{"compound": "alpha-quartz silica", "system": "boron-for-silicon substitution complexed with a germanium-for-silicon substitution, net spin 1 μB at charge -2 and 0 μB at charge -3, in a metastable form at charge -3", "method": "HISS", "remark": "one charge is never the lowest (negative U); the pair isn't bound at some charges; an unsure charge correction; one vibration describes it poorly; such barriers missed their lab check, and real ones can be far lower", "classical capture barrier from the configuration-coordinate curves (electron capture at charge -2) [eV]": 0.44, "Marcus capture barrier (electron capture at charge -2) [eV]": 0.17}
{"compound": "zirconium silicate", "space_group": "I4₁/amd", "system": "hydrogen in an interstitial position, net spin 1 μB at charge 0 and 0 μB at charge -1, in a metastable form at charge 0", "method": "r2SCAN", "remark": "one charge is never the lowest (negative U); one vibration describes it poorly; such barriers missed their lab check, and real ones can be far lower", "classical capture barrier from the configuration-coordinate curves (electron capture at charge 0) [eV]": 0.02, "Marcus capture barrier (electron capture at charge 0) [eV]": 0.06, "classical capture barrier from the configuration-coordinate curves (hole capture at charge -1) [eV]": 0.21, "Marcus capture barrier (hole capture at charge -1) [eV]": 0.04}
{"compound": "hafnon (hafnium silicate)", "system": "nitrogen-for-oxygen substitution, net spin 2 μB at charge +3 and 1 μB at charge +2, in a metastable form at charge +2", "method": "r2SCAN", "remark": "one charge is never the lowest (negative U); the same atoms are lower as another defect; the spin is unsure; from an extrapolated curve; such barriers missed their lab check, and real ones can be far lower", "classical capture barrier from the configuration-coordinate curves (electron capture at charge +3) [eV]": 1.98, "Marcus capture barrier (electron capture at charge +3) [eV]": 1.90, "Marcus capture barrier (hole capture at charge +2) [eV]": 0.11}
{"compound": "α-alumina", "space_group": "R3̄c", "system": "silicon-for-aluminum substitution complexed with hydrogen in an interstitial position, net spin 1 μB at charge -1 and 0 μB at charge -2, in a metastable form at charge -1", "method": "r2SCAN", "remark": "it has rearranged away from the named sites; from an extrapolated curve; such barriers missed their lab check, and real ones can be far lower", "classical capture barrier from the configuration-coordinate curves (hole capture at charge -2) [eV]": 2.39}
{"compound": "zinc-blende ZnS", "space_group": "F-43m", "system": "vacancy of Zn, net spin 0 μB at charge 0 and 1 μB at charge -1", "method": "r2SCAN", "remark": "the spin is unsure; one charge is never the lowest (negative U); one vibration describes it poorly; less sure for a partly filled level; such barriers missed their lab check, and real ones can be far lower", "classical capture barrier from the configuration-coordinate curves (electron capture at charge 0) [eV]": 0.00}
{"compound": "IGZO", "space_group": "P2/m", "system": "tin-for-indium substitution complexed with a tungsten-for-indium substitution, with its cations ordered, on the In site with 6 O neighbours at a mean 2.19 Å and the In site with 6 O neighbours at a mean 2.19 Å, net spin 1 μB at charge +3 and 2 μB at charge +2, in a metastable form at charge +2", "method": "DD-r2SCAN", "remark": "the pair isn't bound at some charges; the carrier changes its orbital on the way; from an extrapolated curve; such barriers missed their lab check, and real ones can be far lower", "classical capture barrier from the configuration-coordinate curves (electron capture at charge +3) [eV]": 0.00, "classical capture barrier from the configuration-coordinate curves (hole capture at charge +2) [eV]": 0.81}
{"compound": "HZO", "space_group": "Pc", "system": "tungsten-for-hafnium substitution complexed with hydrogen in an interstitial position, net spin 1 μB at charge +2 and 2 μB at charge +1, in a metastable form at charge +2", "method": "DD-r2SCAN", "remark": "the pair isn't bound at some charges; the host also self-traps holes; from an extrapolated curve; such barriers missed their lab check, and real ones can be far lower", "classical capture barrier from the configuration-coordinate curves (hole capture at charge +1) [eV]": 1.58}
{"compound": "monoclinic zirconia", "system": "arsenic-for-oxygen substitution, on the O site with 3 Zr neighbours at a mean 2.09 Å, net spin 0 μB at charge +7 and 1 μB at charge +6", "method": "HISS", "remark": "it has rearranged away from the named sites; one charge is never the lowest (negative U); an unsure charge correction; the carrier changes its orbital on the way; one vibration describes it poorly; from an extrapolated curve; such barriers missed their lab check, and real ones can be far lower", "classical capture barrier from the configuration-coordinate curves (electron capture at charge +7) [eV]": 0.02}
{"compound": "wurtzite GaN", "space_group": "P63mc", "system": "Fe on Ga's site next to interstitial F, net spin 3 μB at charge +1 and 4 μB at charge 0, in a metastable form at charge 0", "method": "DD-r2SCAN", "remark": "the same atoms are lower as another defect; may be a broken-symmetry spin state; the pair isn't bound at some charges; from an extrapolated curve; such barriers missed their lab check, and real ones can be far lower", "classical capture barrier from the configuration-coordinate curves (electron capture at charge +1) [eV]": 1.87, "Marcus capture barrier (electron capture at charge +1) [eV]": 2.31, "classical capture barrier from the configuration-coordinate curves (hole capture at charge 0) [eV]": 0.02, "Marcus capture barrier (hole capture at charge 0) [eV]": 0.02}
{"compound": "monoclinic gallium oxide", "system": "gold-for-gallium substitution, on the Ga site with 6 O neighbours at a mean 2.00 Å, net spin 0 μB at charge +2 and 1 μB at charge +1", "method": "r2SCAN", "remark": "from an extrapolated curve; such barriers missed their lab check, and real ones can be far lower", "classical capture barrier from the configuration-coordinate curves (electron capture at charge +2) [eV]": 0.47}
{"compound": "monoclinic hafnium oxide", "system": "titanium-for-hafnium substitution complexed with hydrogen in an interstitial position, net spin 0 μB at charge +1 and 1 μB at charge 0, in a metastable form at charge +1", "method": "r2SCAN", "remark": "such barriers missed their lab check, and real ones can be far lower", "classical capture barrier from the configuration-coordinate curves (electron capture at charge +1) [eV]": 0.19, "Marcus capture barrier (electron capture at charge +1) [eV]": 0.17}
{"compound": "bixbyite indium oxide", "system": "selenium-for-oxygen substitution, net spin 0 μB at charge +4 and 1 μB at charge +3", "method": "HSE06", "remark": "it has rearranged away from the named sites; one charge is never the lowest (negative U); from an extrapolated curve; such barriers missed their lab check, and real ones can be far lower", "classical capture barrier from the configuration-coordinate curves (electron capture at charge +4) [eV]": 0.24, "Marcus capture barrier (electron capture at charge +4) [eV]": 0.22}